[B3LYP-D4/C-PCM with 12 explicit outer waters] water-solvated [NiI2(H2O)4] complex, octahedral, S = 1: d_avg(Ni–I) = 2.869 Å, mean Ni–O(aqua) distance = 2.099 Å, number of H-bonds donated to outer-shell waters = 6, number of hydrogen bonds donated to the solute by outer-shell water molecules = 8